Computed values

initially unpassivated RuAl(110) with bromine adsorbed to an areal density of 8.0 atoms/nm² (1.00 nm² supercell) was studied in r2SCAN+rVV10 (remark: r2SCAN+rVV10's magnetism here may be an artefact; this method missed its lab check on level shifts), where its work function equals 4.65 eV and its change in work function from the unmodified surface equals -0.18 eV.
A freestanding (001) thin film (t = 1.7 nm) of orthorhombic titanium disilicide (Fddd) (thickness of 8 atomic layers, top surface covered by an ordered layer of adsorbed nitrogen at 5.1 atoms nm⁻², lattice parameters ordered a < b < c) was studied in DFT-r2SCAN (remark: this method missed its lab check on elements' work functions; magnetic here, unlike the bulk, perhaps spuriously), where its work function (mean of the top and bottom faces) equals 3.99 eV.
the NO adlayer on the N-terminated ε-TaN(10-11) surface (supercell area of 1.12 nm²) was studied in rev-vdW-DF2 (remark: the surface itself rearranges; at best metastable in rev-vdW-DF2), where its work function (6.3 per nm²) equals 6.11 eV and its mean Bader charge per adsorbate (6.3 per nm²) equals -1.25 e.
A free-standing 0.45 nm thick (110) film of Mo (Im-3m) (2 atomic layers) was studied in DFT-r2SCAN (remark: this method missed its lab check on elements' work functions), where its work function equals 4.46 eV.
Cu(111) slab, initially bare, with H surface coverage of 1.5 atoms per square nanometre (0.66 nm² supercell) was studied in RPBE//r2SCAN+rVV10 (remark: r2SCAN+rVV10 missed its lab check on level shifts), where its work function equals 4.64 eV and its change in work function from the unmodified surface equals -0.02 eV.
an adlayer of Cp on Ni-terminated δ-Ni2Si(100) (axes b < a < c) (supercell area of 1.05 nm²) was studied in rev-vdW-DF2 (remark: at best metastable in rev-vdW-DF2; a forced packing, past saturation), where its work function (4.8 per nm²) equals 4.52 eV and its mean Bader charge per adsorbate (4.8 per nm²) equals -0.31 e.
NH3 adsorbed on Ru(10-15) (supercell area of 1.35 nm²) was studied in rev-vdW-DF2 (remark: the program warned about an electronic state), where its work function (7.4 per nm²) equals 2.21 eV and its mean Bader charge per adsorbate (7.4 per nm²) equals -0.03 e.
Within r2SCAN+rVV10, a full inhibitor layer of acetylacetone (enol) (bound by Hacac → C5H7O2* + ½ H2) on clean tungsten (110) surface (surface cell area 1.48 nm², 2.7 molecules nm⁻²) (remark: this form may be reached only by further steps) is found to have a work function of 3.41 eV.